First-principles data

- Mg2HgCdSe4 [P3m1]: PBEsol theoretical energy band gap 0.55 eV